YScGaN3 (#44), biaxially strained by +3% in the (001) plane by MACE-MPA-0+D3(BJ) (machine-learned potential) -> E_strain 23.88 meV/atom, average in-plane normal stress (+ tensile, − compressive) 10.44 GPa
MgCd2ZnO4 (#6), +5.4% [100]/[010] shear strain by r2SCAN -> E_strain 3.573 meV/atom, σ_shear 1.513 GPa